First-principles data

TaRe [Cmmm, orthorhombic], (100) surface plane, 6.3 Å thin film by LDA → avg. NN distance r$_{NN}$ 2.562 angstrom, z$_{max}$ − z$_{min}$ of the slab's atomic positions 4.679 angstrom, smallest interatomic separation 2.541 angstrom
IrPdGe [P4/nmm, tetragonal], (100) surface plane, 3.9 Å thin film by PBE → avg. NN distance r$_{NN}$ 2.519 angstrom, z$_{max}$ − z$_{min}$ of the slab's atomic positions 2.105 angstrom, smallest interatomic separation 2.511 angstrom
Zn3SiSe [P3m1], sheet, 1 layer by r²SCAN+D3(BJ) → avg. NN distance r$_{NN}$ 2.436 angstrom, height difference Δz between the highest and lowest atoms 3.933 angstrom, unit-cell edge length a 4.028 angstrom
HfO2, (100) film, about 10 Å thick, with S for the outermost O by PBEsol → avg. NN distance r$_{NN}$ 2.090 angstrom, height difference Δz between the highest and lowest atoms 10.88 angstrom, distance from a substituent to the closest unsubstituted atom of the slab 2.398 angstrom
LiTi$_{2}$O$_{4}$ [Imm2, orthorhombic], (010) surface plane, 8.0 Å thin film by PBEsol → avg. NN distance r$_{NN}$ 1.901 angstrom, z$_{max}$ − z$_{min}$ of the slab's atomic positions 6.711 angstrom, smallest interatomic separation 1.812 angstrom
orthorhombic GeS [Pnma, orthorhombic], two-dimensional crystal, 2-layer-thick film by rVV10 → avg. NN distance r$_{NN}$ 2.466 angstrom, height difference Δz between the highest and lowest atoms 8.015 angstrom, average spacing between adjacent layers 5.380 angstrom
clausthalite (PbSe), (110) surface plane, 8.8 Å thin film by r2SCAN → avg. NN distance r$_{NN}$ 2.858 angstrom, z$_{max}$ − z$_{min}$ of the slab's atomic positions 6.526 angstrom, smallest interatomic separation 2.853 angstrom
RuNiGe2 [P21], (001) surface, 9.5 Å film by PBEsol → avg. NN distance r$_{NN}$ 2.382 angstrom, z$_{max}$ − z$_{min}$ of the slab's atomic positions 8.920 angstrom, smallest interatomic separation 2.339 angstrom
hcp Cd, (10$\bar{1}$0) surface plane, 5.1 Å thin film by PBEsol → avg. NN distance r$_{NN}$ 2.926 angstrom, z$_{max}$ − z$_{min}$ of the slab's atomic positions 2.732 angstrom, smallest interatomic separation 2.926 angstrom
TaNbMo$_{2}$O$_{11}$ [R3m, rhombohedral], two-dimensional crystal, layer count 1 by PBE+D3(BJ) → avg. NN distance r$_{NN}$ 1.813 angstrom, height difference Δz between the highest and lowest atoms 9.184 angstrom, unit-cell edge length a 5.690 angstrom
NiZnGa$_{2}$ [P$\bar{3}$m1, trigonal], (10$\bar{1}$0) surface plane, 16.7 Å thin film by PBEsol → avg. NN distance r$_{NN}$ 2.375 angstrom, z$_{max}$ − z$_{min}$ of the slab's atomic positions 14.71 angstrom, smallest interatomic separation 2.298 angstrom
GaAl$_{4}$PSb$_{4}$ [R3m, rhombohedral], (11$\bar{2}$0) surface plane, 4.3 Å thin film by PBEsol → avg. NN distance r$_{NN}$ 2.525 angstrom, z$_{max}$ − z$_{min}$ of the slab's atomic positions 2.889 angstrom, smallest interatomic separation 2.303 angstrom
cuprite-type Ag$_{2}$O, (111) surface plane, 11.1 Å thin film by PBE → avg. NN distance r$_{NN}$ 2.082 angstrom, z$_{max}$ − z$_{min}$ of the slab's atomic positions 9.702 angstrom, smallest interatomic separation 2.048 angstrom
RuNi [P4/mmm, tetragonal], (110) surface plane, 9.2 Å thin film by PBE → avg. NN distance r$_{NN}$ 2.529 angstrom, z$_{max}$ − z$_{min}$ of the slab's atomic positions 7.199 angstrom, smallest interatomic separation 2.503 angstrom
ZrTi$_{3}$O$_{8}$ [Cmmm, orthorhombic], (100) surface plane, 9.9 Å thin film by PBE → avg. NN distance r$_{NN}$ 1.909 angstrom, z$_{max}$ − z$_{min}$ of the slab's atomic positions 9.160 angstrom, smallest interatomic separation 1.792 angstrom
InAlNSb [R3m, rhombohedral], (11$\bar{2}$0) surface plane, 7.9 Å thin film by PBE → avg. NN distance r$_{NN}$ 2.126 angstrom, z$_{max}$ − z$_{min}$ of the slab's atomic positions 7.357 angstrom, smallest interatomic separation 1.810 angstrom
InGa$_{2}$PAs$_{2}$ [Imm2, orthorhombic], (100) surface plane, 6.1 Å thin film by PBEsol → avg. NN distance r$_{NN}$ 2.441 angstrom, z$_{max}$ − z$_{min}$ of the slab's atomic positions 4.709 angstrom, smallest interatomic separation 2.354 angstrom
TaVC [P3m1, trigonal], (11$\bar{2}$0) surface plane, 7.5 Å thin film by PBEsol → avg. NN distance r$_{NN}$ 2.017 angstrom, z$_{max}$ − z$_{min}$ of the slab's atomic positions 5.898 angstrom, smallest interatomic separation 1.939 angstrom
bulk Janus 3R-MoSSe, two-dimensional crystal, layer count 1 by r²SCAN+D3(BJ) → avg. NN distance r$_{NN}$ 2.447 angstrom, height difference Δz between the highest and lowest atoms 3.212 angstrom, unit-cell edge length a 3.237 angstrom
CoPdNi [I4mm, tetragonal], (110) surface plane, 7.3 Å thin film by PBEsol → avg. NN distance r$_{NN}$ 2.401 angstrom, z$_{max}$ − z$_{min}$ of the slab's atomic positions 5.713 angstrom, smallest interatomic separation 2.316 angstrom
In3TeSeS [Cm, No. 8], 2D sheet, 1 layer by PBE+D3(BJ) → avg. NN distance r$_{NN}$ 2.643 angstrom, height difference Δz between the highest and lowest atoms 5.894 angstrom, unit-cell edge length a 4.084 angstrom, b 21.05 angstrom
Ge$_{5}$S$_{2}$Te$_{3}$ [Cm, monoclinic], (010) surface plane, 4.0 Å thin film by PBEsol → avg. NN distance r$_{NN}$ 2.531 angstrom, z$_{max}$ − z$_{min}$ of the slab's atomic positions 2.134 angstrom, smallest interatomic separation 2.401 angstrom
W$_{4}$GaS$_{8}$ [F$\bar{4}$3m, cubic], (001) surface plane, 14.7 Å thin film by PBE → avg. NN distance r$_{NN}$ 2.338 angstrom, z$_{max}$ − z$_{min}$ of the slab's atomic positions 12.58 angstrom, smallest interatomic separation 2.293 angstrom
BaSrF$_{4}$ [P4/nmm, tetragonal], (100) surface plane, 4.2 Å thin film by r2SCAN → avg. NN distance r$_{NN}$ 2.453 angstrom, z$_{max}$ − z$_{min}$ of the slab's atomic positions 2.215 angstrom, smallest interatomic separation 2.368 angstrom